Computed values

monoclinic CsCaPO4 (P21/m, No. 11) was studied in diffusion Monte Carlo on cohesion (with LDA's fixed nodes, against r²SCAN), where its change in cohesive energy on going from DFT to diffusion QMC equals -0.06 eV atom⁻¹.
triclinic SrAlSi5O2N7 (P1, No. 1) was studied in diffusion Monte Carlo on cohesion (with LDA's fixed nodes, against r²SCAN+rVV10), where its change in cohesive energy on going from DFT to diffusion QMC equals -0.08 eV atom⁻¹.
Within diffusion Monte Carlo on cohesion (with LDA's fixed nodes, against r²SCAN), tetragonal ordered MgTe0.5Se0.5 (P-4m2, No. 115) is found to have a change in cohesive energy on going from DFT to diffusion QMC of 0.00 eV atom⁻¹.
hexagonal LiSiB (P63mc, No. 186) was studied in diffusion Monte Carlo on cohesion (with LDA's fixed nodes, against r²SCAN), where its change in cohesive energy on going from DFT to diffusion QMC equals -0.08 eV atom⁻¹.
Cs2Ba(SeO3)2 (R-3m) was studied in diffusion Monte Carlo on cohesion (with LDA's fixed nodes, against r²SCAN), where its change in cohesive energy on going from DFT to diffusion QMC equals -0.08 eV atom⁻¹.
Within diffusion Monte Carlo on cohesion (with LDA's fixed nodes, against r²SCAN+rVV10), orthorhombic BaIBr (Pnma, No. 62) is found to have a change in cohesive energy on going from DFT to diffusion QMC of -0.02 eV atom⁻¹.
Within diffusion Monte Carlo on cohesion (with LDA's fixed nodes, against r²SCAN), Ruddlesden–Popper Ba3Zr2O7 is found to have a change in cohesive energy on going from DFT to diffusion QMC of 0.00 eV atom⁻¹.
Within diffusion Monte Carlo on cohesion (with LDA's fixed nodes, against r²SCAN+rVV10), cubic SiAs4Se8 (F-43m, No. 216) is found to have a change in cohesive energy on going from DFT to diffusion QMC of -0.24 eV atom⁻¹.
Within diffusion Monte Carlo on cohesion (with LDA's fixed nodes, against r²SCAN), orthorhombic Sr2BN2Cl (Pnma, No. 62) is found to have a change in cohesive energy on going from DFT to diffusion QMC of -0.01 eV atom⁻¹.
rhombohedral AlSbO3 (R-3, No. 148) was studied in diffusion Monte Carlo on cohesion (with LDA's fixed nodes, against r²SCAN), where its change in cohesive energy on going from DFT to diffusion QMC equals 0.00 eV atom⁻¹.
Within diffusion Monte Carlo on cohesion (with LDA's fixed nodes, against r²SCAN), rhombohedral Ba2NBr (R-3m, No. 166) is found to have a change in cohesive energy on going from DFT to diffusion QMC of 0.02 eV atom⁻¹.
Within diffusion Monte Carlo on cohesion (with LDA's fixed nodes, against r²SCAN+rVV10), monoclinic Ca4Se3Cl2 (C2/m, No. 12) is found to have a change in cohesive energy on going from DFT to diffusion QMC of -0.17 eV atom⁻¹.
Within diffusion Monte Carlo on cohesion (with LDA's fixed nodes, against r²SCAN+rVV10), orthorhombic Ba2Sc2O5 (Ima2, No. 46) is found to have a change in cohesive energy on going from DFT to diffusion QMC of -0.21 eV atom⁻¹.
rhombohedral Cs2LiScCl6 (R-3m, No. 166) was studied in diffusion Monte Carlo on cohesion (with LDA's fixed nodes, against r²SCAN), where its change in cohesive energy on going from DFT to diffusion QMC equals 0.05 eV atom⁻¹.
Within diffusion Monte Carlo on cohesion (with LDA's fixed nodes, against r²SCAN+rVV10), orthorhombic CsSe4 (Pbcm, No. 57) is found to have a change in cohesive energy on going from DFT to diffusion QMC of -0.18 eV atom⁻¹.
tetragonal AlAsO4 (I-4, No. 82) was studied in diffusion Monte Carlo on cohesion (with LDA's fixed nodes, against r²SCAN+rVV10), where its change in cohesive energy on going from DFT to diffusion QMC equals -0.02 eV atom⁻¹.
AlSiCN (Pmn21) was studied in diffusion Monte Carlo on cohesion (with LDA's fixed nodes, against r²SCAN), where its change in cohesive energy on going from DFT to diffusion QMC equals 0.02 eV atom⁻¹.
hexagonal Sc2(SeO3)3 (P63/m, No. 176) was studied in diffusion Monte Carlo on cohesion (with LDA's fixed nodes, against r²SCAN), where its change in cohesive energy on going from DFT to diffusion QMC equals -0.06 eV atom⁻¹.
Within diffusion Monte Carlo on cohesion (with LDA's fixed nodes, against r²SCAN), ye'elimite (Ca4Al6O12(SO4)) (I-43m) is found to have a change in cohesive energy on going from DFT to diffusion QMC of -0.09 eV atom⁻¹.
Within diffusion Monte Carlo on cohesion (with LDA's fixed nodes, against r²SCAN), rhombohedral Y3ScO6 (R-3, No. 148) is found to have a change in cohesive energy on going from DFT to diffusion QMC of 0.09 eV atom⁻¹.
triclinic C2H9P2O6N (P-1, No. 2) was studied in diffusion Monte Carlo on cohesion (with LDA's fixed nodes, against r²SCAN+rVV10), where its change in cohesive energy on going from DFT to diffusion QMC equals -0.04 eV atom⁻¹.
tetragonal Ba3Zr2S7 (I4/mmm, No. 139) was studied in diffusion Monte Carlo on cohesion (with LDA's fixed nodes, against r²SCAN+rVV10), where its change in cohesive energy on going from DFT to diffusion QMC equals -0.15 eV atom⁻¹.
monoclinic Ca10Si3O12(SO4)3F2 (Pm, No. 6) was studied in diffusion Monte Carlo on cohesion (with LDA's fixed nodes, against r²SCAN), where its change in cohesive energy on going from DFT to diffusion QMC equals -0.07 eV atom⁻¹.
Within diffusion Monte Carlo on cohesion (with LDA's fixed nodes, against r²SCAN+rVV10), rhombohedral SiAsSe3 (R-3, No. 148) is found to have a change in cohesive energy on going from DFT to diffusion QMC of -0.18 eV atom⁻¹.